First-principles data

| Formula | Space group | System | Functional | Result | expt. |
|---|---|---|---|---|---|
| silver mercury bromide AgHgBr3 | C2/m | (010) surface plane | r2SCAN+D4 | surface energy 0.13 J/m2 | - |
| barium silicide BaSi | Cmcm | - | r²SCAN | density 4.35 g/cm³; energy above competing phases -30 meV/atom; cohesive energy 3.88 eV/atom; states at Fermi level 0.24 per eV per atom | density 4.433 g/cm³ (X-ray) |
| Mn-Pd compound Mn3Pd4 | I4/mmm | - | r²SCAN | density 9.48 g/cm³; energy above competing phases 16 meV/atom; cohesive energy 4.22 eV/atom; states at Fermi level 0.24 per eV per atom | - |
| Ba-In-Bi compound Ba3In4Bi4 | Immm | neutral vacant In site, at the In-rich extreme | r2SCAN+rVV10 | defect formation energy 0.31 eV | - |